Calculations on *MoO3 → *MoO2 + *O over Mo(111) with rev-vdW-DF2 (remark: this method puts whole depositions too far uphill) yield an energy change of the surface reaction, each species adsorbed on its own of 0.24 eV.